HSE06 hybrid DFT gives Pd2AuIn [#123] (remark: doubtful: it includes the strain energy of another functional's geometry) a formation energy from the elements of -0.59 eV per atom.
DFT (PBEsol) predicts that Ti2FeCo9 [#123] has a formation energy from the elements of -0.17 eV per atom.
DFT (PBEsol) predicts that Pt2CuAgGa4 [#6] has a formation energy from the elements of -0.35 eV per atom.
OFR2 predicts that WMoSTe3 [#156] (remark: doubtful: it includes the strain energy of another functional's geometry) has a formation energy from the elements of -0.34 eV per atom.
DFT (PBEsol) predicts that ZrAgGe [#139] has a formation energy from the elements of -0.56 eV per atom.
HSE06 hybrid DFT gives RhCo3Ni [Imm2] (remark: doubtful: it includes the strain energy of another functional's geometry) a formation energy from the elements of -0.05 eV per atom.
DFT-LDA gives Cd2HgSnTe4 [#1] a formation energy from the elements of -0.19 eV per atom.
DFT (PBEsol) gives Li2Cd2PSb [#160] a formation energy from the elements of -0.39 eV per atom.